{"formula": "CeNi2P2", "sg": "#139", "case": "point defect Ni_P^{0}, 25-atom cell", "xc": "GGA-PBEsol", "remark": "doubtful: the average over energy may be far from the value at the Fermi level itself, and can even change the other way", "density of states within about 0.4 eV of the Fermi energy [states/eV per atom]": 1.453}
{"formula": "Mg4ScZn5", "sg": "#123", "xc": "HISS", "remark": "doubtful", "density of states within about 0.4 eV of the Fermi energy [states/eV per atom]": 0.293}
{"formula": "Zr4NiGe", "sg": "I422", "case": "Sn substituting for Ge, 1 in 4", "xc": "HSE", "density of states within about 0.4 eV of the Fermi energy [states/eV per atom]": 0.876}
{"formula": "TiPd2", "sg": "I4/mmm", "case": "Nb substituting for Pd, 1 in 18", "xc": "BEEF-vdW", "density of states within about 0.4 eV of the Fermi energy [states/eV per atom]": 0.778}
{"formula": "Ni5InTe", "sg": "#123", "case": "point defect Ni_Te^{0}, 28-atom cell", "xc": "r²SCAN", "density of states within about 0.4 eV of the Fermi energy [states/eV per atom]": 0.805, "spin polarization near E_F [%]": -18.07, "total spin magnetic moment of the cell [μ_B]": 1.694, "largest atomic spin magnetic moment [μ_B]": 0.763}
{"formula": "Mo3Al8", "sg": "C2/m", "case": "Sb substituting for Mo (11-fold site), 1 in 9", "xc": "HSE", "remark": "doubtful: the cell isn't fully relaxed", "density of states within about 0.4 eV of the Fermi energy [states/eV per atom]": 0.157}
{"formula": "Pd2F5", "sg": "P-1", "xc": "HSE", "remark": "doubtful: the result may owe much to the strain of another method's geometry", "density of states within about 0.4 eV of the Fermi energy [states/eV per atom]": 0.243}
{"formula": "Ti8C5", "sg": "#166", "case": "point defect Cl_C (site 2 of 3), 5% Cl", "xc": "HSE", "density of states within about 0.4 eV of the Fermi energy [states/eV per atom]": 0.323}
{"formula": "Ti2RhPtCu2Al2", "sg": "#115", "case": "point defect Ga_Pt, 1 in 4", "xc": "r2SCAN+SOC", "density of states within about 0.4 eV of the Fermi energy [states/eV per atom]": 0.462}
{"formula": "Y2Ir4CuP3", "sg": "#115", "case": "point defect V_Y^{0}, 40-atom cell", "xc": "GGA-PBEsol", "density of states within about 0.4 eV of the Fermi energy [states/eV per atom]": 0.345}
{"formula": "Ti4O5", "sg": "I4/m", "case": "C substituting for O (5-fold site), 1 in 20", "xc": "GFN1-xTB (tight binding)", "density of states within about 0.4 eV of the Fermi energy [states/eV per atom]": 2.017}
{"formula": "Zr4Co7Ge6", "sg": "Im-3m", "case": "Ni substituting for Ge, 1 in 12", "xc": "r2SCAN+rVV10", "density of states within about 0.4 eV of the Fermi energy [states/eV per atom]": 0.481}